With r²SCAN, we obtain for CaBiGaB2O7 (Cmm2) (at 600 K) a phonon thermal conductivity along the a axis of 1.4 W/(m K), a κ_lat (b axis) of 1.5 W/(m K) and a lattice part of the thermal conductivity along c of 1.5 W/(m K). Calculations on CsF5NiPd (Imma) (at T = 300 K) with r2SCAN+U yield a phonon thermal conductivity along the a axis of 0.62 W/(m K), a κ_lat (b axis) of 1.4 W/(m K) and a lattice part of the thermal conductivity along c of 1.2 W/(m K).